{"formula": "(101̄0) α-quartz SiO₂ bearing 7.6 vicinal OH groups per nm²", "case": "etch step (*O)Si(OH)3 + H2O(g) + H2O(g) → *OH + H2O(g) + Si(OH)4(g) (H2O breaking the last Si-O back bond, with a second H2O as the proton's relay; once the site has reacted with 2 H2O), simulation box with 1.31 nm² in-plane area", "xc": "HSE06-D3(BJ)//r²SCAN+rVV10 with a ωB97M-V cluster correction", "remark": "not checked against measurements", "E(slab with both reactants co-adsorbed) − E(slab) − ΣE(isolated molecules) [eV]": -1.29}
{"formula": "β-Si3N4(0001) with 6.0 NH2 and 6.0 NH per nm²", "case": "etch step (*N)2(*NH)Si(SH) + HF(g) + H2O(g) → (*N)2(*NH)SiF + H2O(g) + H2S(g) (HF replacing SH, with H2O as the proton's relay), 1.50 nm² cell", "xc": "HSE06-D3(BJ)//r²SCAN+rVV10 with a CCSD(T) cluster correction", "remark": "not checked against measurements", "E(slab with both reactants co-adsorbed) − E(slab) − ΣE(isolated molecules) [eV]": -1.31}
{"formula": "F-terminated Ge(111) with one F per top-layer Ge atom", "case": "etch step (*Ge)3GeF + H2O(g) + H2O(g) → (*Ge)3Ge(OH) + HF(g) + H2O(g) (H2O replacing F, with a second H2O as the proton's relay), periodic surface cell, 1.25 nm² in area", "xc": "HSE06-D3(BJ)//r²SCAN+rVV10", "remark": "not checked against measurements", "initial-state coadsorption energy E_coads for both molecules (negative values indicate binding) [eV]": -1.04, "overall reaction energy, separated reactants to separated products [eV]": 0.09, "ΔE from separated reactants to adsorbed products, prior to desorption [eV]": -0.98, "desorption energy of the two gaseous products together [eV]": 1.07}